## B₃H₁₂Pu (No. 226)
r²SCAN results
formation enthalpy: -0.29 eV/atom